At the r²SCAN+rVV10 level, orthorhombic ScCoSe [Pnma] shows a ΔHf of -0.83 eV atom⁻¹.
According to DFT (r2SCAN), the orthorhombic Al3FeSi2 (100) surface [Pbcn] (no spin) has a surface energy of 1.42 J/m2.
At the r²SCAN+rVV10 level, cubic CuRh7Mn8 [Pm-3m] shows a ΔHf of -0.41 eV atom⁻¹.
At the DFT (r2SCAN) level, trigonal Al3CuMn2 [P-3m1] (no spin) shows a ΔHf of 0.00 eV atom⁻¹.
At the DFT (r2SCAN) level, cubic perovskite MgCsF3 shows an atomic volume of 14.8 Å³ per atom.
At the DFT (r2SCAN) level, orthorhombic TaTi5Ni3La3Ca9N18 [Fmm2] shows a crystallographic density Dx of 4.68 g/cm3, a formation energy with respect to competing phases of 60 meV per atom, a cohesive energy Ec of 5.52 eV atom⁻¹ and a DOS at the Fermi level of 0.10 per eV per atom.
According to G₀W₀@r²SCAN, RbNbO3 [P4mm] has a calculated difference between the direct and fundamental G0W0 band gaps without excitonic effects of 1.03 eV.
At the DFT (r2SCAN) level, tetragonal HfCuF2 [I-4] (remark: the magnetic order is undecided) shows a largest atom-resolved magnetic moment of 0.16 μB, a Js of 0.01 T, an absolute DOS spin polarization at EF of 1 % and an energetic preference for ferromagnetism over the lowest-lying alternative ordering of -5 meV per magnetic atom.
According to r²SCAN+U, rhombohedral CoBiSrSbO6 [R3] has an energetic preference for ferromagnetism over the lowest-lying alternative ordering of -7 meV per magnetic atom.
At the a learned potential, on a structure that the potential relaxed and DFT didn't level, rhombohedral Ru7Si9 [R3] shows a V_MLIP (MLIP-relaxed geometry, not DFT-relaxed) of 12.88 Å³ per atom, a MLIP formation energy (MLIP-relaxed structure, no DFT relaxation) of -0.527 eV atom⁻¹ and a MLIP energy above competing phases (MLIP-relaxed structure, no DFT relaxation) of 110 meV per atom.
At the DFT (r2SCAN) level, monoclinic Zn7Mn2Mg2LiK3P8Te [Cm] shows a bulk elastic modulus of 48 GPa.
As measured, LiCa4B3N6 (Im-3m) has a density of 2.615 g/cm³ (cubic, X-ray density). According to DFT (r2SCAN), LiCa4B3N6 [Im-3m] has a crystallographic density Dx of 2.65 g/cm3, a formation energy with respect to competing phases of -41 meV per atom and a cohesive energy Ec of 5.43 eV atom⁻¹.
At the DFT (r2SCAN) level, orthorhombic In2TeO6 [Pbcn] (no spin) shows an atomic volume of 12.2 Å³ per atom.
According to r²SCAN+rVV10, Ta2NO7 [P-1] has a crystallographic density Dx of 6.54 g/cm3, a formation energy with respect to competing phases of 36 meV per atom and a cohesive energy Ec of 6.37 eV atom⁻¹.
At the DFT (r2SCAN) level, orthorhombic CaB2TeO6 [Pna21] shows a crystallographic density Dx of 3.85 g/cm3, a formation energy with respect to competing phases of 48 meV per atom and a cohesive energy Ec of 5.71 eV atom⁻¹.
At the PBEsol+DMFT at 600 K level, V5CrGa3N3 [P31m] (double counting: following, bands: pbesol, kelvin: 600) shows a magnetic-ion character at the poorer band edge in DMFT, set to 0 if gapless or if a wide band determines the gap of 0.00 %.